Computed values

tetragonal LaY$_3$O$_4$F$_4$ (space group I4mm) was studied in r²SCAN (remark: doubtful: the cell and its end members may not have kept one structure), where its energy of mixing from YOF and LaOF in the P4/nmm structure equals 19.33 meV/atom.